Computed values

| formula | symmetry | method | result |
|---|---|---|---|
| BaNiO2 | Cmcm | r²SCAN+U | calculated density 5.45 g/cm^3 |
| Lu2Y6Ge3I8 | P2/m | r²SCAN+rVV10 | calculated density 5.65 g/cm^3; E_compound − E_competing phases 44 meV/atom; energy of cohesion 4.43 eV/atom; DOS at EF 0.40 per eV per atom |
| K₂CN₂ (dipotassium cyanamide) | #12 | r²SCAN+rVV10 | calculated density 2.24 g/cm^3; E_compound − E_competing phases -167 meV/atom; energy of cohesion 4.46 eV/atom |
| Cs3As | I4/mcm | r²SCAN+rVV10 | calculated density 2.80 g/cm^3; energy of cohesion 1.70 eV/atom |